First-principles data

gaseous Ni(OH), name: hydroxonickel | G0W0@ωB97X-D3(BJ)//ωB97X-D3(BJ) (remark: not checked against measurements) | BE of occupied level 1 (levels counted from the highest, degeneracies grouped): 8.0 eV | BE of occupied level 2 (levels counted from the highest, degeneracies grouped): 9.0 eV | BE of occupied level 3 (levels counted from the highest, degeneracies grouped): 9.1 eV | BE of occupied level 4 (levels counted from the highest, degeneracies grouped): 9.4 eV | BE of occupied level 5 (levels counted from the highest, degeneracies grouped): 9.7 eV | BE of occupied level 6 (levels counted from the highest, degeneracies grouped): 9.8 eV
gaseous SnCl(OH), name: chloro(hydroxo)tin | G0W0@ωB97X-D3(BJ)//ωB97X-D3(BJ) | BE of occupied level 1 (levels counted from the highest, degeneracies grouped): 10.3 eV
gaseous CaMe2, name: dimethylcalcium | G0W0@ωB97X-D3(BJ)//ωB97X-D3(BJ) | BE of occupied level 1 (levels counted from the highest, degeneracies grouped): 7.6 eV
gaseous OsS3, name: osmium trisulfide | G0W0@ωB97X-D3(BJ)//ωB97X-D3(BJ) (remark: not checked against measurements) | BE of occupied level 1 (levels counted from the highest, degeneracies grouped): 9.6 eV | BE of occupied level 2 (levels counted from the highest, degeneracies grouped): 9.7 eV | BE of occupied level 3 (levels counted from the highest, degeneracies grouped): 10.5 eV | BE of occupied level 4 (levels counted from the highest, degeneracies grouped): 10.8 eV | BE of occupied level 5 (levels counted from the highest, degeneracies grouped): 12.2 eV | BE of occupied level 6 (levels counted from the highest, degeneracies grouped): 13.3 eV
gaseous TeOCl, name: chlorooxotellurium | G0W0@ωB97X-D3(BJ)//ωB97X-D3(BJ) (remark: not checked against measurements) | BE of occupied level 1 (levels counted from the highest, degeneracies grouped): 9.2 eV | BE of occupied level 2 (levels counted from the highest, degeneracies grouped): 10.9 eV | BE of occupied level 3 (levels counted from the highest, degeneracies grouped): 11.1 eV | BE of occupied level 4 (levels counted from the highest, degeneracies grouped): 11.3 eV | BE of occupied level 5 (levels counted from the highest, degeneracies grouped): 11.9 eV | BE of occupied level 6 (levels counted from the highest, degeneracies grouped): 12.3 eV
gaseous SbH2Et, name: ethyldihydridoantimony | G0W0@ωB97X-D3(BJ)//ωB97X-D3(BJ) | BE of occupied level 1 (levels counted from the highest, degeneracies grouped): 9.1 eV
gaseous As(OMe)2, name: dimethoxoarsenic | G0W0@ωB97X-D3(BJ)//ωB97X-D3(BJ) (remark: not checked against measurements) | BE of occupied level 1 (levels counted from the highest, degeneracies grouped): 8.0 eV | BE of occupied level 2 (levels counted from the highest, degeneracies grouped): 10.3 eV | BE of occupied level 3 (levels counted from the highest, degeneracies grouped): 10.8 eV | BE of occupied level 4 (levels counted from the highest, degeneracies grouped): 10.9 eV | BE of occupied level 5 (levels counted from the highest, degeneracies grouped): 11.8 eV | BE of occupied level 6 (levels counted from the highest, degeneracies grouped): 11.9 eV
gaseous Ti(NMe2)4, name: tetrakis(dimethylamido)titanium (TDMAT) | G0W0@ωB97X-D3(BJ)//ωB97X-D3(BJ) (remark: not checked against measurements) | BE of occupied level 1 (levels counted from the highest, degeneracies grouped): 7.8 eV | BE of occupied level 2 (levels counted from the highest, degeneracies grouped): 8.1 eV | BE of occupied level 3 (levels counted from the highest, degeneracies grouped): 8.5 eV | BE of occupied level 4 (levels counted from the highest, degeneracies grouped): 10.9 eV | BE of occupied level 5 (levels counted from the highest, degeneracies grouped): 10.9 eV | BE of occupied level 6 (levels counted from the highest, degeneracies grouped): 12.7 eV
gaseous Pt(CO)2(PMe3), name: dicarbonyl(trimethylphosphine)platinum | G0W0@ωB97X-D3(BJ)//ωB97X-D3(BJ) (remark: not checked against measurements) | BE of occupied level 1 (levels counted from the highest, degeneracies grouped): 7.7 eV | BE of occupied level 2 (levels counted from the highest, degeneracies grouped): 8.4 eV | BE of occupied level 3 (levels counted from the highest, degeneracies grouped): 8.7 eV | BE of occupied level 4 (levels counted from the highest, degeneracies grouped): 9.2 eV | BE of occupied level 5 (levels counted from the highest, degeneracies grouped): 9.6 eV | BE of occupied level 6 (levels counted from the highest, degeneracies grouped): 11.8 eV
gaseous SbO2Cl, name: chlorodioxoantimony | G0W0@ωB97X-D3(BJ)//ωB97X-D3(BJ) | BE of occupied level 1 (levels counted from the highest, degeneracies grouped): 11.7 eV
gaseous TaMeCl3, name: trichloro(methyl)tantalum | G0W0@ωB97X-D3(BJ)//ωB97X-D3(BJ) (remark: not checked against measurements) | BE of occupied level 1 (levels counted from the highest, degeneracies grouped): 7.2 eV | BE of occupied level 2 (levels counted from the highest, degeneracies grouped): 11.1 eV | BE of occupied level 3 (levels counted from the highest, degeneracies grouped): 11.9 eV | BE of occupied level 4 (levels counted from the highest, degeneracies grouped): 12.3 eV | BE of occupied level 5 (levels counted from the highest, degeneracies grouped): 12.6 eV | BE of occupied level 6 (levels counted from the highest, degeneracies grouped): 12.9 eV
gaseous MoF4Cl, name: chlorotetrafluoromolybdenum | G0W0@ωB97X-D3(BJ)//ωB97X-D3(BJ) (remark: not checked against measurements) | BE of occupied level 1 (levels counted from the highest, degeneracies grouped): 10.3 eV | BE of occupied level 2 (levels counted from the highest, degeneracies grouped): 12.8 eV | BE of occupied level 3 (levels counted from the highest, degeneracies grouped): 13.2 eV | BE of occupied level 4 (levels counted from the highest, degeneracies grouped): 13.3 eV | BE of occupied level 5 (levels counted from the highest, degeneracies grouped): 14.5 eV | BE of occupied level 6 (levels counted from the highest, degeneracies grouped): 14.7 eV
gaseous SiMe(OEt)3, name: triethoxy(methyl)silane | G0W0@ωB97X-D3(BJ)//ωB97X-D3(BJ) | BE of occupied level 1 (levels counted from the highest, degeneracies grouped): 10.4 eV | BE of occupied level 2 (levels counted from the highest, degeneracies grouped): 10.9 eV | BE of occupied level 3 (levels counted from the highest, degeneracies grouped): 11.3 eV | BE of occupied level 4 (levels counted from the highest, degeneracies grouped): 11.8 eV | BE of occupied level 5 (levels counted from the highest, degeneracies grouped): 12.4 eV | BE of occupied level 6 (levels counted from the highest, degeneracies grouped): 13.3 eV
gaseous ReOCl, name: chlorooxorhenium | G0W0@ωB97X-D3(BJ)//ωB97X-D3(BJ) (remark: not checked against measurements) | BE of occupied level 1 (levels counted from the highest, degeneracies grouped): 8.4 eV | BE of occupied level 2 (levels counted from the highest, degeneracies grouped): 9.2 eV | BE of occupied level 3 (levels counted from the highest, degeneracies grouped): 9.7 eV | BE of occupied level 4 (levels counted from the highest, degeneracies grouped): 10.0 eV | BE of occupied level 5 (levels counted from the highest, degeneracies grouped): 12.6 eV | BE of occupied level 6 (levels counted from the highest, degeneracies grouped): 12.7 eV
gaseous GeMe3(NC4H8), name: trimethyl(pyrrolidino)germane | G0W0@ωB97X-D3(BJ)//ωB97X-D3(BJ) | BE of occupied level 1 (levels counted from the highest, degeneracies grouped): 8.1 eV | BE of occupied level 2 (levels counted from the highest, degeneracies grouped): 10.6 eV | BE of occupied level 3 (levels counted from the highest, degeneracies grouped): 11.1 eV | BE of occupied level 4 (levels counted from the highest, degeneracies grouped): 11.6 eV | BE of occupied level 5 (levels counted from the highest, degeneracies grouped): 12.0 eV | BE of occupied level 6 (levels counted from the highest, degeneracies grouped): 12.9 eV
gaseous GeH2Cl, name: chlorogermyl radical | G0W0@ωB97X-D3(BJ)//ωB97X-D3(BJ) (remark: not checked against measurements) | BE of occupied level 1 (levels counted from the highest, degeneracies grouped): 9.1 eV | BE of occupied level 2 (levels counted from the highest, degeneracies grouped): 11.6 eV | BE of occupied level 3 (levels counted from the highest, degeneracies grouped): 12.0 eV | BE of occupied level 4 (levels counted from the highest, degeneracies grouped): 12.4 eV | BE of occupied level 5 (levels counted from the highest, degeneracies grouped): 13.1 eV | BE of occupied level 6 (levels counted from the highest, degeneracies grouped): 13.3 eV
gaseous LaEt2(OH), name: diethyl(hydroxo)lanthanum | G0W0@ωB97X-D3(BJ)//ωB97X-D3(BJ) (remark: not checked against measurements) | BE of occupied level 1 (levels counted from the highest, degeneracies grouped): 7.7 eV | BE of occupied level 2 (levels counted from the highest, degeneracies grouped): 10.5 eV | BE of occupied level 3 (levels counted from the highest, degeneracies grouped): 12.1 eV | BE of occupied level 4 (levels counted from the highest, degeneracies grouped): 12.7 eV | BE of occupied level 5 (levels counted from the highest, degeneracies grouped): 14.1 eV | BE of occupied level 6 (levels counted from the highest, degeneracies grouped): 14.3 eV
gaseous Ru(OMe)2, name: dimethoxoruthenium | G0W0@ωB97X-D3(BJ)//ωB97X-D3(BJ) (remark: not checked against measurements) | BE of occupied level 1 (levels counted from the highest, degeneracies grouped): 8.4 eV | BE of occupied level 2 (levels counted from the highest, degeneracies grouped): 8.7 eV | BE of occupied level 3 (levels counted from the highest, degeneracies grouped): 8.8 eV | BE of occupied level 4 (levels counted from the highest, degeneracies grouped): 8.9 eV | BE of occupied level 5 (levels counted from the highest, degeneracies grouped): 9.6 eV | BE of occupied level 6 (levels counted from the highest, degeneracies grouped): 10.2 eV
gaseous InMe2(OMe), name: methoxodimethylindium | G0W0@ωB97X-D3(BJ)//ωB97X-D3(BJ) | BE of occupied level 1 (levels counted from the highest, degeneracies grouped): 9.4 eV
gaseous NbCl4(NHMe), name: tetrachloro(methylamido)niobium | G0W0@ωB97X-D3(BJ)//ωB97X-D3(BJ) (remark: not checked against measurements) | BE of occupied level 1 (levels counted from the highest, degeneracies grouped): 10.4 eV | BE of occupied level 2 (levels counted from the highest, degeneracies grouped): 11.0 eV | BE of occupied level 3 (levels counted from the highest, degeneracies grouped): 11.3 eV | BE of occupied level 4 (levels counted from the highest, degeneracies grouped): 11.6 eV | BE of occupied level 5 (levels counted from the highest, degeneracies grouped): 12.1 eV | BE of occupied level 6 (levels counted from the highest, degeneracies grouped): 12.3 eV
gaseous Ru(acac), name: (acetylacetonato)ruthenium | G0W0@ωB97X-D3(BJ)//ωB97X-D3(BJ) (remark: not checked against measurements; a ground state's spin is unsure) | BE of occupied level 1 (levels counted from the highest, degeneracies grouped): 6.6 eV | BE of occupied level 2 (levels counted from the highest, degeneracies grouped): 6.8 eV | BE of occupied level 3 (levels counted from the highest, degeneracies grouped): 7.0 eV | BE of occupied level 4 (levels counted from the highest, degeneracies grouped): 7.4 eV | BE of occupied level 5 (levels counted from the highest, degeneracies grouped): 8.8 eV | BE of occupied level 6 (levels counted from the highest, degeneracies grouped): 10.5 eV
gaseous SiF2(OSiMe3), name: difluoro(trimethylsiloxo)silicon | G0W0@ωB97X-D3(BJ)//ωB97X-D3(BJ) (remark: not checked against measurements) | BE of occupied level 1 (levels counted from the highest, degeneracies grouped): 9.5 eV | BE of occupied level 2 (levels counted from the highest, degeneracies grouped): 11.2 eV | BE of occupied level 3 (levels counted from the highest, degeneracies grouped): 13.3 eV | BE of occupied level 4 (levels counted from the highest, degeneracies grouped): 13.9 eV | BE of occupied level 5 (levels counted from the highest, degeneracies grouped): 14.1 eV | BE of occupied level 6 (levels counted from the highest, degeneracies grouped): 14.4 eV
gaseous C2F5CH2OH, name: 2,2,3,3,3-pentafluoro-1-propanol | G0W0@ωB97X-D3(BJ)//ωB97X-D3(BJ) | BE of occupied level 1 (levels counted from the highest, degeneracies grouped): 11.9 eV | BE of occupied level 2 (levels counted from the highest, degeneracies grouped): 13.5 eV | BE of occupied level 3 (levels counted from the highest, degeneracies grouped): 14.1 eV | BE of occupied level 4 (levels counted from the highest, degeneracies grouped): 15.7 eV | BE of occupied level 5 (levels counted from the highest, degeneracies grouped): 16.0 eV | BE of occupied level 6 (levels counted from the highest, degeneracies grouped): 16.6 eV
gaseous GeF4, name: germanium tetrafluoride | G0W0@ωB97X-D3(BJ)//ωB97X-D3(BJ) | BE of occupied level 1 (levels counted from the highest, degeneracies grouped): 16.2 eV | BE of occupied level 2 (levels counted from the highest, degeneracies grouped): 16.8 eV | BE of occupied level 3 (levels counted from the highest, degeneracies grouped): 18.5 eV
gaseous HfCp(NH2)3, name: triamido(cyclopentadienyl)hafnium | G0W0@ωB97X-D3(BJ)//ωB97X-D3(BJ) (remark: not checked against measurements) | BE of occupied level 1 (levels counted from the highest, degeneracies grouped): 8.7 eV | BE of occupied level 2 (levels counted from the highest, degeneracies grouped): 9.1 eV | BE of occupied level 3 (levels counted from the highest, degeneracies grouped): 9.3 eV | BE of occupied level 4 (levels counted from the highest, degeneracies grouped): 9.6 eV | BE of occupied level 5 (levels counted from the highest, degeneracies grouped): 12.1 eV | BE of occupied level 6 (levels counted from the highest, degeneracies grouped): 12.3 eV
gaseous ZnEt(OtBu), name: (tert-butoxo)(ethyl)zinc | G0W0@ωB97X-D3(BJ)//ωB97X-D3(BJ) | BE of occupied level 1 (levels counted from the highest, degeneracies grouped): 9.4 eV
gaseous OsCp2, name: bis(cyclopentadienyl)osmium | G0W0@ωB97X-D3(BJ)//ωB97X-D3(BJ) (remark: not checked against measurements) | BE of occupied level 1 (levels counted from the highest, degeneracies grouped): 7.1 eV | BE of occupied level 2 (levels counted from the highest, degeneracies grouped): 8.8 eV | BE of occupied level 3 (levels counted from the highest, degeneracies grouped): 10.2 eV | BE of occupied level 4 (levels counted from the highest, degeneracies grouped): 12.2 eV | BE of occupied level 5 (levels counted from the highest, degeneracies grouped): 13.0 eV | BE of occupied level 6 (levels counted from the highest, degeneracies grouped): 13.8 eV
gaseous NMe, name: methylnitrogen | G0W0@ωB97X-D3(BJ)//ωB97X-D3(BJ) (remark: not checked against measurements) | BE of occupied level 1 (levels counted from the highest, degeneracies grouped): 11.3 eV | BE of occupied level 2 (levels counted from the highest, degeneracies grouped): 12.5 eV | BE of occupied level 3 (levels counted from the highest, degeneracies grouped): 13.9 eV | BE of occupied level 4 (levels counted from the highest, degeneracies grouped): 15.4 eV | BE of occupied level 5 (levels counted from the highest, degeneracies grouped): 16.4 eV | BE of occupied level 6 (levels counted from the highest, degeneracies grouped): 19.9 eV
gaseous Hf(OH)2, name: dihydroxohafnium | G0W0@ωB97X-D3(BJ)//ωB97X-D3(BJ) (remark: not checked against measurements) | BE of occupied level 1 (levels counted from the highest, degeneracies grouped): 6.8 eV | BE of occupied level 2 (levels counted from the highest, degeneracies grouped): 12.0 eV | BE of occupied level 3 (levels counted from the highest, degeneracies grouped): 12.6 eV | BE of occupied level 4 (levels counted from the highest, degeneracies grouped): 16.2 eV | BE of occupied level 5 (levels counted from the highest, degeneracies grouped): 17.9 eV | BE of occupied level 6 (levels counted from the highest, degeneracies grouped): 30.2 eV
gaseous imidazole | G0W0@ωB97X-D3(BJ)//ωB97X-D3(BJ) | BE of occupied level 1 (levels counted from the highest, degeneracies grouped): 9.0 eV | BE of occupied level 2 (levels counted from the highest, degeneracies grouped): 10.4 eV | BE of occupied level 3 (levels counted from the highest, degeneracies grouped): 10.5 eV | BE of occupied level 4 (levels counted from the highest, degeneracies grouped): 14.4 eV | BE of occupied level 5 (levels counted from the highest, degeneracies grouped): 14.8 eV | BE of occupied level 6 (levels counted from the highest, degeneracies grouped): 15.3 eV
gaseous MoF3Cl2, name: dichlorotrifluoromolybdenum | G0W0@ωB97X-D3(BJ)//ωB97X-D3(BJ) (remark: not checked against measurements) | BE of occupied level 1 (levels counted from the highest, degeneracies grouped): 10.1 eV | BE of occupied level 2 (levels counted from the highest, degeneracies grouped): 11.8 eV | BE of occupied level 3 (levels counted from the highest, degeneracies grouped): 12.2 eV | BE of occupied level 4 (levels counted from the highest, degeneracies grouped): 13.1 eV | BE of occupied level 5 (levels counted from the highest, degeneracies grouped): 13.3 eV | BE of occupied level 6 (levels counted from the highest, degeneracies grouped): 13.4 eV
gaseous MoOCl(OEt), name: chloro(ethoxo)oxomolybdenum | G0W0@ωB97X-D3(BJ)//ωB97X-D3(BJ) (remark: not checked against measurements) | BE of occupied level 1 (levels counted from the highest, degeneracies grouped): 8.6 eV | BE of occupied level 2 (levels counted from the highest, degeneracies grouped): 9.2 eV | BE of occupied level 3 (levels counted from the highest, degeneracies grouped): 11.3 eV | BE of occupied level 4 (levels counted from the highest, degeneracies grouped): 11.6 eV | BE of occupied level 5 (levels counted from the highest, degeneracies grouped): 11.7 eV | BE of occupied level 6 (levels counted from the highest, degeneracies grouped): 12.4 eV